Simulation summary

Task: estimate the HSE06 on r2SCAN geometries result for an O atom (bonded to 3 Ga; to 3 Ga and 1 Zn without the defect; 1.67 Å from the defect) at interstitial H (charge -1; as a hydroxyl; nearest metals In at 2.6 Å, In at 2.6 Å, Ga at 2.7 Å, Ga at 2.8 Å and In at 2.8 Å) in underdense amorphous InGaZnO₄ of density 5.24 g/cm³ (remark: such values missed their lab check; a learned potential made the glass; metals trap two of the electrons, and in HSE06 such forms are almost never as stable as charge +1).
Answer: ¹⁷O QCC (C_Q) -3.16 MHz